DFT results

w-AlN, Cr replacing Al, charge +2, spin 1/2, about Cs symmetry, nucleus: Cr with 4 N at 1.79 to 1.81 Å, part of the defect and with the most spin
functional: PBEsol on HSE06 geometries
remark: transition-metal guests' couplings missed their lab check; the orbital term is left out, and may be large
isotropic ⁵³Cr hyperfine coupling a: 21.1 MHz
axial ⁵³Cr hyperfine coupling b (A∥ = a + 2b): 22.0 MHz

BN (F-43m), Cr on B's site, charge -2, spin 5/2, about Td symmetry, nucleus: Cr with 4 N at 1.88 Å, part of the defect and with the most spin
functional: HSE06
remark: transition-metal guests' couplings missed their lab check; the orbital term is left out, and may be large
isotropic ⁵³Cr hyperfine coupling a: 13.7 MHz
axial ⁵³Cr hyperfine coupling b (A∥ = a + 2b): 0.00 MHz